gas-phase ligand exchange Sc(Me-amd)Cp2 + SiH2Cl2 → ScCp2Cl + SiH2ClN(C(CH3)(NCH3))(CH3), Me-amd: N,N'-dimethylacetamidinate by ωB97M-V//ωB97X-D3(BJ) → quantum tunnelling correction factor at 100 °C from the Eckart model for the highest transition state 1, quantum tunnelling correction factor at 200 °C from the Eckart model for the highest transition state 1, quantum tunnelling correction factor at 300 °C from the Eckart model for the highest transition state 1, quantum tunnelling correction factor at 400 °C from the Eckart model for the highest transition state 1